At the GGA-PBEsol level, Sr₂TiRuO₆ in No. 87 ((001) biaxial strain, ε_∥ = +1.6%, ε_⊥ = 0) (remark: doubtful: the run may have ended in a false, metastable or unconverged electronic or spin state) shows a minimum first-shell distance around Sr of 2.771 Å and a longest Sr–neighbour distance in the first coordination sphere of 2.795 Å.